Simulation summary

SnTiSr2O6 (I4/m), uniaxially strained by +0.8% along [001] / CHGNet 0.3.0+D3(BJ) (machine-learned potential) / energy relative to the unstrained cell 0.541 meV/atom / uniaxial stress, positive in tension 1.613 GPa
Ga7Cs (R-3m), uniaxially strained by +1% along [0001] / PET-OMat-S (machine-learned potential) / energy relative to the unstrained cell 0.522 meV/atom / uniaxial stress, positive in tension 0.653 GPa
ordered Mg0.5Zn0.5O (I4_1/amd), uniaxially strained by +1% along [100] / PBEsol+D3 / energy relative to the unstrained cell 1.457 meV/atom / uniaxial stress, positive in tension 2.492 GPa
Al2Sc2Y3N7 (R3m), (0001) in-plane biaxial strain of -1.5%, no out-of-plane cell relaxation / PBE / energy relative to the unstrained cell 8.114 meV/atom / mean in-plane stress, positive in tension -7.268 GPa
AuRb (Pm-3m), +0.75% biaxial strain parallel to (001) / PBE / energy relative to the unstrained cell 0.258 meV/atom / mean in-plane stress, positive in tension 0.173 GPa
ordered Si0.5Ge0.5 (Cc), -1% biaxial strain parallel to (010) / GFN1-xTB (tight binding) / energy relative to the unstrained cell 2.191 meV/atom / mean in-plane stress, positive in tension -1.525 GPa
Cu6Pt (R-3m), -2% biaxial strain parallel to (0001) / EAM (force field) / energy relative to the unstrained cell 8.638 meV/atom / mean in-plane stress, positive in tension -6.113 GPa
MoCrSi2 (P21), +1.6% biaxial strain in the (100) plane / CHGNet 0.3.0 (machine-learned potential) / energy relative to the unstrained cell 2.754 meV/atom / mean in-plane stress, positive in tension 1.993 GPa
HfSnO4 (P-42_1m), uniaxially strained by -1.5% along [110] / SevenNet-0 (machine-learned potential) / energy relative to the unstrained cell 2.875 meV/atom / uniaxial stress, positive in tension -4.886 GPa
ordered Ge0.5Si0.5O2 (Cmmm), +3.38% shear, axes [001] and [100] / rigid-ion Morse (force field) / energy relative to the unstrained cell 6.789 meV/atom / shear stress 7.262 GPa
ordered Hg0.5Zn0.5Se0.5Te0.5 (R3m), -3% biaxial strain parallel to (10-10) / PBEsol / energy relative to the unstrained cell 11.97 meV/atom / mean in-plane stress, positive in tension -2.202 GPa
ZnBeSeTe (Pmm2), +1.2% biaxial strain parallel to (100) / LDA / energy relative to the unstrained cell 1.486 meV/atom / mean in-plane stress, positive in tension 0.898 GPa
zincblende Sn0.5Ge0.5, -1.5% biaxial strain parallel to (110) / PET-OMat-S (machine-learned potential) / energy relative to the unstrained cell 4.127 meV/atom / mean in-plane stress, positive in tension -1.506 GPa
Al3Ni2Y (P6/mmm), -4.5% biaxial strain parallel to (11-20) / PBEsol / energy relative to the unstrained cell 53.63 meV/atom / mean in-plane stress, positive in tension -12.81 GPa
ordered Ga0.5Al0.5Sb (P3m1), -3% biaxial strain parallel to (11-20) / LDA / energy relative to the unstrained cell 19.08 meV/atom / mean in-plane stress, positive in tension -3.632 GPa
Pd5Pt3 (Cmm2), -1% biaxial strain parallel to (001) / MACE-MPA-0 (machine-learned potential) / energy relative to the unstrained cell 2.879 meV/atom / mean in-plane stress, positive in tension -2.982 GPa
NiPt5Co2Si8 (Cm), +2% [100] uniaxial strain, lateral dimensions fixed / MACE-MPA-0 (machine-learned potential) / energy relative to the unstrained cell 4.566 meV/atom / uniaxial stress, positive in tension 5.112 GPa
AlIn2AsSb2 (P3m1), (0001) in-plane biaxial strain of +1.6%, no out-of-plane cell relaxation / PBEsol / energy relative to the unstrained cell 5.356 meV/atom / mean in-plane stress, positive in tension 1.706 GPa
ordered Sn0.5Ge0.5AlO3 (R3), +2.4% biaxial strain parallel to (0001) / PBEsol / energy relative to the unstrained cell 14.35 meV/atom / mean in-plane stress, positive in tension 9.358 GPa
GeO2 (C2/c), +1.6% biaxial strain parallel to (001) / PET-OMat-S (machine-learned potential) / energy relative to the unstrained cell 1.987 meV/atom / mean in-plane stress, positive in tension 1.175 GPa
GaSc4YN6 (Cmmm), (010) in-plane biaxial strain of +1.6%, no out-of-plane cell relaxation / r²SCAN (remark: doubtful) / energy relative to the unstrained cell 8.403 meV/atom
Ru3VZr2Si3 (Amm2), uniaxially strained by +4.5% along [001] / SevenNet-0 (machine-learned potential) / energy relative to the unstrained cell 13.14 meV/atom / uniaxial stress, positive in tension 6.271 GPa
h-BN, +2.4% biaxial strain parallel to (0001) / r2SCAN+rVV10 / energy relative to the unstrained cell 33.11 meV/atom / mean in-plane stress, positive in tension 24.09 GPa
TiSiO4 (Cmmm), +1.6% biaxial strain parallel to (010) / LDA / energy relative to the unstrained cell 10.98 meV/atom / mean in-plane stress, positive in tension 12.13 GPa
PtSrAs (P6_3/mmc), uniaxially strained by -2.4% along [1-100] / PET-OMat-S (machine-learned potential) / energy relative to the unstrained cell 3.000 meV/atom / uniaxial stress, positive in tension -1.653 GPa
ordered Cd0.25Hg0.75Se (P-43m), (001) in-plane biaxial strain of -1.5%, no out-of-plane cell relaxation / r²SCAN / energy relative to the unstrained cell 4.766 meV/atom / mean in-plane stress, positive in tension -1.693 GPa
ordered Ge0.75Si0.25 (P-6m2), uniaxially strained by +1% along [0001] / GFN1-xTB (tight binding) / energy relative to the unstrained cell 0.844 meV/atom / uniaxial stress, positive in tension 1.139 GPa
CdHgSeTe (P3m1), -3% biaxial strain in the (0001) plane, other dimensions held / r²SCAN / energy relative to the unstrained cell 19.18 meV/atom / mean in-plane stress, positive in tension -3.377 GPa
HfSiO4 (I41/amd), +1.12% shear strain between [100] and [001] / PBE / energy relative to the unstrained cell 0.453 meV/atom / shear stress 1.177 GPa
BiIn2Al2As2Sb (Pmm2), uniaxially strained by -2% along [010] / PBE+D3 / energy relative to the unstrained cell 2.575 meV/atom / uniaxial stress, positive in tension -1.261 GPa
ordered Mo0.5W0.5O3 (P4mm), +1.2% biaxial strain parallel to (110) / WC (remark: doubtful: the cells may differ in a second way, such as a distortion that only some of them made, so their differences needn't come from the stated change) / energy relative to the unstrained cell 4.451 meV/atom
InBP2 (P-4m2), +2% biaxial strain parallel to (001) / SevenNet-0 (machine-learned potential) / energy relative to the unstrained cell 1.904 meV/atom / mean in-plane stress, positive in tension 1.067 GPa